Simulation summary

AuCu2GeTe4 (space group I-42m) / r2SCAN meta-GGA / lattice parameter along the a axis: 6.059 Å / lattice constant c: 11.94 Å / ρ: 6.870 g/cm^3 / mean nearest-neighbour distance: 2.582 Å / minimum first-shell coordination distance d$_{min}$ of Te: 2.551 Å / maximum distance from Te to its first-shell neighbors: 2.703 Å